Calculated properties

At the GGA-PBEsol level, Pt2FeCuF12 (space group No. 2) shows a volume per atom of 12.8 Å³ per atom.